PtNiSi2 in P4mm, tetragonal, +1% uniaxial strain along [100] by PBEsol → electronic DOS in a window of about ±0.2 eV centered on the Fermi energy 0.268 states/eV per atom, avg. Fermi velocity v_F 5.596 10⁵ m/s, elastic strain energy 0.271 meV/atom, axial stress under uniaxial loading (tensile positive) 0.702 GPa
ScSbSeTe2, two-dimensional crystal by optB88-vdW (remark: without LO-TO splitting) → highest Γ-point phonon frequency 242 cm⁻¹
HfZrTiN3 in P3m1, trigonal, +3% biaxial strain in the (0001) plane by PET-MAD-S 1.6 (machine-learned potential) → elastic strain energy 23.14 meV/atom, mean in-plane stress (negative in compression) 10.96 GPa
Mo2WN3 in P-6m2, hexagonal, on the lattice of Mo2CrN3 by PBEsol → electronic DOS in a window of about ±0.2 eV centered on the Fermi energy 0.479 states/eV per atom